{"formula": "CrWMo2C2N2", "sg": "P-3m1", "xc": "PBEsol", "heat of formation [eV/atom]": -0.38}
{"formula": "Ga₂Cu₂ZrHf", "sg": "#187", "case": "P-6m2 order with 25% unlike pairs", "xc": "PET-OMAD-S (machine-learned potential)", "heat of formation [eV/atom]": -0.46}
{"formula": "Sn₃Cu₃Ag₄Ni₂", "sg": "#156", "xc": "LAK", "remark": "doubtful: it includes the strain energy of another functional's geometry", "heat of formation [eV/atom]": 0.26}
{"formula": "ScSi", "sg": "#62", "xc": "HSE06", "heat of formation [eV/atom]": -0.89}
{"formula": "Al₄CoPt₂Ag", "sg": "#65", "xc": "HSE06", "remark": "doubtful: it includes the strain energy of another functional's geometry", "heat of formation [eV/atom]": -0.61}
{"formula": "Mo₅W₂Ta", "sg": "#123", "xc": "LDA", "remark": "doubtful: it includes the strain energy of another functional's geometry", "heat of formation [eV/atom]": -0.07}
{"formula": "Co₃Ir₃W₂", "sg": "#187", "xc": "SevenNet-l3i5 (machine-learned potential)", "heat of formation [eV/atom]": -0.17}
{"formula": "V₂Zr₃C₃N₂", "sg": "#139", "xc": "PBEsol", "heat of formation [eV/atom]": -1.06}